According to PBEsol, a neutral F interstitial in RbGeSbBr6 (P312) (27-atom cell) (remark: doubtful: the moment doesn't fit the electron count, so bands are partly filled on this k-mesh) has a total magnetization of the cell of 0.706 Bohr magnetons and a largest single-site spin moment (m_max) of 0.043 Bohr magnetons.
According to HSE06, ordered CuSnAs1.5Sb0.5 (C2) has a calculated E_gap of 0.0 eV.
At the HSE06 level, VMoPd (P4/nmm) shows a calculated E_gap of 0.0 eV.
At the r2SCAN level, a Zn_Al center in alpha-AgAlO2 (1 out of 7) shows an a-axis length of 2.909 Å, a lattice parameter c of 18.27 Å, a doped-site bond distance d_avg, averaged over the 6 nearest neighbours of 2.062 Å and a ΔV_atom/V_atom of 1.322 %.
According to r2SCAN, a Cd_Ti center in orthorhombic BaTiO3 (1 out of 8) has a ΔE_sub of 9.9 eV.
At the HSE06 level, Ta5MoIr6 (Amm2) (two solute atoms far from each other) (remark: doubtful: it includes the strain energy of another functional's geometry) shows a pair binding energy (negative = bound) of 0.162 eV.
According to r2SCAN, Sr5Ga2Sb (Fmmm) has an a-axis length of 12.01 Å, a b-axis lattice constant of 12.01 Å and a lattice parameter c of 15.59 Å.
At the GW (G₀W₀@r2SCAN) level, a Co_Au center (6-fold site) in ordered AuBr0.5I0.5 (Cmme) (1 out of 16) shows a calculated largest Eg near the Fermi energy of 1.532 eV and a calculated highest occupied to lowest unoccupied eigenvalue gap of 1.532 eV.
At the r2SCAN+D3(BJ) level, a two-dimensional crystal of TaO2I (Cmcm) (layer count 2) shows an ionization energy of 5.8 eV.
According to optB88-vdW, ordered Ta0.5Nb0.5W0.5Mo0.5 (Cmm2) has a density of states N(E) averaged over approximately EF ± 0.4 eV of 0.691 states/eV per atom.
At the PBEsol level, ordered TiIn0.8Al0.2 (P4/mmm) shows a lowest zone-center optical phonon frequency (negative if imaginary) of 54.18 cm-1.
At the MACE-MPA-0 (machine-learned potential) level, a (010)-oriented surface of Al2Ge2O7 (P21/c) (film thickness 4.8 Å) shows a surface energy γ of 0.6 J m-2.
According to PBEsol+DMFT, a (110)-oriented surface of Ta5Mn4Fe (P4/mmm) (film thickness 4.3 Å) has a max. long-lived d moment (PM state) of 0.792 Bohr magnetons, a largest instantaneous d-electron local moment of 2.093 Bohr magnetons and a quasiparticle mass renormalisation of 1.471.
At the PBEsol level, Cr substituting for Fe in ZrFeZn4 (F-43m) (1 in 4) shows a density of states N(E) averaged over approximately EF ± 0.4 eV of 0.364 states/eV per atom, an electron spin polarization in an energy window around EF of -46.34 %, a total magnetization of the cell of 2 Bohr magnetons and a largest single-site spin moment (m_max) of 1.297 Bohr magnetons.
At the HSE06 level, a (101)-oriented surface of CoIn2 (I4/mcm) (film thickness 4.2 Å) shows a calculated E_gap of 0.3 eV.
According to PET-MAD-S 1.6 (machine-learned potential), a (100)-oriented surface of NbPt2 (Immm) (film thickness 4.2 Å) has a surface energy γ of 2.5 J m-2.
At the PBEsol level, CaMgLaAg (P4mm) shows an E_form of -0.2 eV/atom.
At the vdW-DF3-opt1 level, a Pb_Sb center (site 4 of 5) in BeSb2 (C2/c) (6.25% Pb doping) shows a calculated highest occupied to lowest unoccupied eigenvalue gap of 0.000 eV.
At the HSE12 level, the (11-20) surface of BaOsCoO6 (P312) (5.1 Å film) shows a CBM depth below vacuum of 5.0 eV.
At the PBEsol level, a (100)-oriented surface of LaRh4Ge2 (P42/mnm) (film thickness 11.6 Å) shows a surface energy γ of 2.0 J m-2.
At the HSE06 level, a (10-10)-oriented surface of UOs2 (P63/mmc) (film thickness 9.3 Å) shows a density of states N(E) averaged over approximately EF ± 0.2 eV of 1.171 states/eV per atom.
According to r2SCAN, a (010)-oriented surface of SrPt2In2 (C2/m) (film thickness 8.8 Å) has a density of states N(E) averaged over approximately EF ± 0.2 eV of 0.513 states/eV per atom.
According to PBEsol, a (100)-oriented surface of ordered Cd0.5Hg0.5S (Pna21) (film thickness 7.2 Å) has a surface energy γ of 0.3 J m-2.
According to vdW-DF-cx, Cd substituting for In (next to 4 As) in In4AlN2As3 (Cm) (1 in 12) (remark: doubtful: it includes the strain energy of another functional's geometry) has a ΔE_sub of 0.4 eV.